DFT results

1. amorphous Fe51Co31B18: r2SCAN (remark: a learned potential made the glass) density 7.732 g cm⁻³, average number of nearest neighbors per atom 12.2, average bond length d_avg 2.460 Å, formation energy per atom (E_form) 0.0215 eV/atom
2. amorphous titanium zirconium magnesium oxide (Ti0.6Zr0.28Mg0.12O1.88): r²SCAN+rVV10 (remark: a learned potential made the glass) density 4.377 g cm⁻³, tensile modulus 131 GPa, mean number of nearest neighbours around a cation 5.98, average bond length d_avg 2.018 Å, formation energy per atom (E_form) -3.38 eV/atom
3. amorphous Sb28Ge27Se39Te6: r²SCAN+rVV10 (remark: a learned potential made the glass) density 5.183 g cm⁻³, tensile modulus 25.6 GPa, average number of nearest neighbors per atom 2.88, average bond length d_avg 2.612 Å, formation energy per atom (E_form) -0.0658 eV/atom
4. amorphous gallium indium zirconium oxide (Ga0.4In0.31Zr0.29O1.645): r²SCAN+rVV10 (remark: a learned potential made the glass) density 5.790 g cm⁻³, tensile modulus 117 GPa, mean number of nearest neighbours around a cation 5.44, average bond length d_avg 2.057 Å, formation energy per atom (E_form) -2.47 eV/atom
5. amorphous Si oxynitride with 67% N: r²SCAN+rVV10 (remark: a learned potential made the glass) density 2.831 g cm⁻³, tensile modulus 194 GPa, mean number of nearest neighbours around a cation 3.99, average bond length d_avg 1.712 Å, formation energy per atom (E_form) -1.59 eV/atom
6. amorphous Se-Ge-In (15 at.% Ge and 7 at.% In, balance Se): r²SCAN+rVV10 (remark: a learned potential made the glass) density 4.447 g cm⁻³, tensile modulus 15.5 GPa, average number of nearest neighbors per atom 2.56, average bond length d_avg 2.442 Å, formation energy per atom (E_form) -0.155 eV/atom
7. amorphous (Zr0.52Hf0.28Ti0.2)O2: r²SCAN+rVV10 (remark: a learned potential made the glass) density 6.393 g cm⁻³, tensile modulus 143 GPa, mean number of nearest neighbours around a cation 6.43, average bond length d_avg 2.094 Å, formation energy per atom (E_form) -3.61 eV/atom
8. amorphous S-Ge-As-Te (36 at.% Ge, 19 at.% As and 6.3 at.% Te, balance S): a learned potential density 3.832 g cm⁻³, number of atoms per unit volume 37.94 atoms/nm³, average number of nearest neighbors per atom 2.90
9. amorphous Co-B-Fe-Zr (15 at.% B, 8 at.% Fe and 7 at.% Zr, balance Co): r2SCAN (remark: a learned potential made the glass) density 8.181 g cm⁻³, average number of nearest neighbors per atom 12.2, average bond length d_avg 2.489 Å, formation energy per atom (E_form) -0.0156 eV/atom
10. amorphous IGO (In:Ga = 52:48): r²SCAN+rVV10 (remark: a learned potential made the glass) density 6.179 g cm⁻³, tensile modulus 112 GPa, mean number of nearest neighbours around a cation 5.21, average bond length d_avg 2.050 Å, formation energy per atom (E_form) -1.89 eV/atom
11. amorphous Zr-Si-Ti-Co (27 at.% Si, 21 at.% Ti and 13 at.% Co, balance Zr): r2SCAN (remark: a learned potential made the glass) density 5.791 g cm⁻³, average number of nearest neighbors per atom 12.1, average bond length d_avg 2.923 Å, formation energy per atom (E_form) -0.464 eV/atom
12. amorphous Sb23In11Se66: r²SCAN+rVV10 (remark: a learned potential made the glass) density 5.232 g cm⁻³, tensile modulus 23.5 GPa, average bond length d_avg 2.643 Å, formation energy per atom (E_form) -0.248 eV/atom
13. amorphous silicon titanium aluminum zinc oxide (Si0.53Ti0.22Al0.14Zn0.11O1.82): r²SCAN+rVV10 (remark: a learned potential made the glass) density 2.950 g cm⁻³, tensile modulus 78.9 GPa, mean number of nearest neighbours around a cation 4.24, average bond length d_avg 1.745 Å, formation energy per atom (E_form) -2.94 eV/atom
14. amorphous gallium zinc hafnium silicon oxide (Ga0.3Zn0.29Hf0.24Si0.17O1.56): r²SCAN+rVV10 (remark: a learned potential made the glass) density 5.926 g cm⁻³, tensile modulus 103 GPa, mean number of nearest neighbours around a cation 4.88, average bond length d_avg 1.952 Å, formation energy per atom (E_form) -2.56 eV/atom
15. amorphous (B0.59Al0.41)2O3: r²SCAN+rVV10 (remark: a learned potential made the glass) density 2.414 g cm⁻³, tensile modulus 78.8 GPa, mean number of nearest neighbours around a cation 3.69, average bond length d_avg 1.590 Å, formation energy per atom (E_form) -2.78 eV/atom
16. amorphous Si60Mg40 oxide: a learned potential density 2.514 g cm⁻³, number of atoms per unit volume 75.44 atoms/nm³, mean cation co-ordination number 4.279
17. amorphous tantalum lanthanum scandium oxide (Ta0.7La0.15Sc0.15O2.2): r²SCAN+rVV10 (remark: a learned potential made the glass) density 7.064 g cm⁻³, tensile modulus 88.6 GPa, mean number of nearest neighbours around a cation 5.97, average bond length d_avg 2.095 Å, formation energy per atom (E_form) -3.25 eV/atom
18. amorphous Al75Zr20Ti5 oxide: r²SCAN+rVV10 (remark: a learned potential made the glass) density 3.776 g cm⁻³, tensile modulus 152 GPa, mean number of nearest neighbours around a cation 5.01, average bond length d_avg 1.897 Å, formation energy per atom (E_form) -3.32 eV/atom
19. amorphous Al33.3B11.1O34N21.7: r²SCAN+rVV10 (remark: a learned potential made the glass) density 2.821 g cm⁻³, tensile modulus 155 GPa, mean number of nearest neighbours around a cation 3.93, average bond length d_avg 1.762 Å, formation energy per atom (E_form) -2.27 eV/atom
20. amorphous Ge-S-Sn (35 at.% S and 15 at.% Sn, balance Ge): r²SCAN+rVV10 (remark: a learned potential made the glass) density 4.551 g cm⁻³, tensile modulus 49.9 GPa, average number of nearest neighbors per atom 3.35, average bond length d_avg 2.495 Å, formation energy per atom (E_form) -0.113 eV/atom
21. amorphous Zn63Ga26Sn11 oxide: r²SCAN+rVV10 (remark: a learned potential made the glass) density 5.664 g cm⁻³, tensile modulus 102 GPa, mean number of nearest neighbours around a cation 4.52, average bond length d_avg 1.975 Å, formation energy per atom (E_form) -1.72 eV/atom
22. amorphous Hf50Si40Nb10 oxide: r²SCAN+rVV10 (remark: a learned potential made the glass) density 5.851 g cm⁻³, tensile modulus 104 GPa, mean number of nearest neighbours around a cation 5.28, average bond length d_avg 1.938 Å, formation energy per atom (E_form) -3.28 eV/atom
23. amorphous hafnium strontium niobium oxide (Hf0.54Sr0.32Nb0.14O1.75): r²SCAN+rVV10 (remark: a learned potential made the glass) density 7.039 g cm⁻³, tensile modulus 97.4 GPa, mean number of nearest neighbours around a cation 6.37, average bond length d_avg 2.258 Å, formation energy per atom (E_form) -3.51 eV/atom
24. amorphous Ti61Hf39 oxide: r²SCAN+rVV10 (remark: a learned potential made the glass) density 6.252 g cm⁻³, tensile modulus 135 GPa, mean number of nearest neighbours around a cation 5.97, average bond length d_avg 2.010 Å, formation energy per atom (E_form) -3.47 eV/atom
25. amorphous Sb32Ge9Se59: r²SCAN+rVV10 (remark: a learned potential made the glass) density 5.012 g cm⁻³, tensile modulus 18.3 GPa, average number of nearest neighbors per atom 2.58, average bond length d_avg 2.585 Å, formation energy per atom (E_form) -0.186 eV/atom
26. amorphous Si oxynitride with 15% N: r²SCAN+rVV10 (remark: a learned potential made the glass) density 2.413 g cm⁻³, tensile modulus 96.5 GPa, mean number of nearest neighbours around a cation 3.99, average bond length d_avg 1.646 Å, formation energy per atom (E_form) -2.60 eV/atom
27. amorphous zinc indium tin gallium oxide (Zn0.49In0.24Sn0.14Ga0.13O1.325): r²SCAN+rVV10 (remark: a learned potential made the glass) density 6.045 g cm⁻³, tensile modulus 109 GPa, mean number of nearest neighbours around a cation 4.82, average bond length d_avg 2.038 Å, formation energy per atom (E_form) -1.71 eV/atom
28. amorphous Si58Al33B9 oxynitride with 45% N: r²SCAN+rVV10 (remark: a learned potential made the glass) density 2.844 g cm⁻³, tensile modulus 164 GPa, mean number of nearest neighbours around a cation 4.03, average bond length d_avg 1.730 Å, formation energy per atom (E_form) -2.07 eV/atom
29. amorphous Si-Se-Te (31 at.% Se and 27 at.% Te, balance Si): r²SCAN+rVV10 (remark: a learned potential made the glass) density 3.755 g cm⁻³, tensile modulus 24.5 GPa, average number of nearest neighbors per atom 2.85, average bond length d_avg 2.401 Å, formation energy per atom (E_form) -0.154 eV/atom
30. amorphous zinc indium tungsten oxide (Zn0.69In0.17W0.14O1.365): r²SCAN+rVV10 (remark: a learned potential made the glass) density 6.339 g cm⁻³, tensile modulus 87.1 GPa, mean number of nearest neighbours around a cation 4.73, average bond length d_avg 2.004 Å, formation energy per atom (E_form) -1.77 eV/atom
31. amorphous lanthanum lead tellurium oxide (La0.47Pb0.25Te0.28O1.515): r²SCAN+rVV10 (remark: a learned potential made the glass) density 6.304 g cm⁻³, tensile modulus 46.2 GPa, mean number of nearest neighbours around a cation 5.26, average bond length d_avg 2.354 Å, formation energy per atom (E_form) -2.38 eV/atom
32. amorphous Hf-Al-O (cation ratio Hf:Al = 78:22): r²SCAN+rVV10 (remark: a learned potential made the glass) density 8.482 g cm⁻³, tensile modulus 162 GPa, mean number of nearest neighbours around a cation 6.14, average bond length d_avg 2.061 Å, formation energy per atom (E_form) -3.63 eV/atom